First-principles data

We ran r²SCAN on the (12-1) monoclinic Ca2LaYGa2O8 surface (P2_1/m, No. 11) (remark: may be polar) and found that its surface energy is 1.39 J/m2.
When the (110) cubic ScWRu2 surface (Fm-3m, No. 225) is calculated with r²SCAN, the surface energy is 1.83 J/m2.
When orthorhombic NaLaCO4 (Pnma, No. 62) is calculated with r2SCAN+rVV10, the formation energy is -2.48 eV/atom.
When orthorhombic Fe6RuRh (Pmma, No. 51) is calculated with r²SCAN, the theoretical band gap is 0.00 eV.
When rhombohedral Nb4Fe5Si3 (R-3m, No. 166) is calculated with r²SCAN, the density is 7.61 g/cm³, the cohesive energy is 5.65 eV/atom and the states at Fermi level is 0.599 per eV per atom.
When the (010) perovskite YTiO3 surface is calculated with r²SCAN, the ionization potential is 3.23 eV.
We ran a learned potential, on a structure that the potential relaxed and DFT didn't on La4Cu3WO12 (P21/c) and found that its volume by a learned potential, on a structure that it relaxed and DFT didn't is 12.71 Å³ per atom, its formation energy by a learned potential, on a structure that it relaxed and DFT didn't is -2.623 eV per atom and its energy above rivals by a learned potential, on a structure that it relaxed and DFT didn't is 31 meV per atom.
When hexagonal CaPt2Al (P6_3/mmc, No. 194) is calculated with GGA-PBEsol, the density is 10.16 g/cm³, the energy above competing phases is 144 meV/atom and the states at Fermi level is 0.36 per eV per atom.
We ran r²SCAN on Zr5Al13Ge2 (C2/m) and found that its magnetic moment is 0.00 μB/atom.
We ran r2SCAN+rVV10 on hexagonal Tl2TiSi3O9 (P6_3/m, No. 176) and found that its volume is 13.4 Å³/atom.
When Ba32OTe31 (R3m) is calculated with r2SCAN+rVV10, the bulk modulus is 31 GPa.
We ran the study of doping limits (r2SCAN+rVV10, against HSE06's band edges) on orthorhombic InPO4 (Imma, No. 74) and found that its p-type doping limit above the valence-band top is 1.27 eV.
When the (411) tetragonal AgCd8 surface (I4/mmm, No. 139) is calculated with r²SCAN, the surface energy is 0.42 J/m2.
We ran r²SCAN on a neutral N vacancy in Ba2ZnN2 (I4/mmm) (N-rich) and found that its formation energy is 1.17 eV.
When a V_O⁰ center in pyrochlore Pb2Ir2O7 (O-rich) is calculated with r²SCAN, the formation energy is 0.25 eV.
We ran r2SCAN+U on monoclinic Sm2MnAlO6 (P2_1/c, No. 14) (remark: 4f moments left out) and found that its magnetic moment is 0.00 μB/atom.
When the (20-1) surface of Rh3Bi4 (C2/m) is calculated with r²SCAN, the surface energy is 0.65 J/m2.
We ran r2SCAN+U, scaled to measurement on CaAg2MgF6 (P21/c) and found that its energy of Mn²⁺'s emission from r2SCAN+U is 2.13 eV.
When monoclinic HgVO2(PO4) (P2_1/c, No. 14) is calculated with HSE, the formation energy is -1.92 eV/atom.
We ran r²SCAN on the (010) orthorhombic TiSn3O8 surface (Cmmm, No. 65) and found that its ionization potential is 7.81 eV.
We ran PBE0 on Li5AuO4 (C2/m) and found that its volume is 10.1 Å³/atom.
We ran r²SCAN on tetragonal CsMgAs (P4/nmm, No. 129) and found that its formation energy is -0.83 eV/atom.
We ran r²SCAN on tetragonal Ta7WSi16 (I4/mmm, No. 139) and found that its density is 9.15 g/cm³, its energy above competing phases is 66 meV/atom and its states at Fermi level is 0.23 per eV per atom.
We ran r²SCAN on orthorhombic Nb2WO8 (Pmn2_1, No. 31) and found that its bulk modulus is 158 GPa.
When monoclinic Mo9O23F8 (Cm, No. 8) is calculated with r2SCAN+U+rVV10, the magnetic moment is 0.00 μB/atom.
When the (11-20) surface of CuTiSe2 (R3m) is calculated with r²SCAN, the ionization potential is 4.77 eV.
When AcRu2P2 (I4/mmm) is calculated with r²SCAN, the magnetic moment is 0.00 μB/atom.
When the (0001) ilmenite-type NaBiO3 surface (slab: large) is calculated with RPBE (remark: relaxed again to a volume 10% larger than its try's), the adsorption energy of OH by RPBE is 2.44 eV.
We ran GGA-PBEsol on orthorhombic Cs2Au3Se4 (Fmmm, No. 69) and found that its formation energy is -0.39 eV/atom.
We ran r2SCAN+rVV10 on half-Heusler MgPtSb and found that its formation energy is -0.76 eV/atom.
We ran r²SCAN on Heusler Co2HfSn and found that its shear modulus is 93 GPa and its Young's modulus is 236 GPa.
When rhombohedral RbNaO (R-3m, No. 166) is calculated with HSE, the theoretical least direct gap is 2.61 eV.